Q: What does rev-vdW-DF2 give for the band of the B-O stretch of O bonded to B and Si (mixed with the symmetric B-O stretch of OH bonded to B; one mode per cell) at the reacting site before the step B-O-H* + HfCl4 → B-O-HfCl3* + HCl (earlier: BCl3 binds at O-H and loses Cl as HCl, then H2O replaces the grafted group's Cl with OH, releasing HCl (twice)) on α-cristobalite SiO2(101) with 4.9 single silanols per nm² (1.6 nm² cell)?
A: The average length of the stretching bonds is 1.364 Å.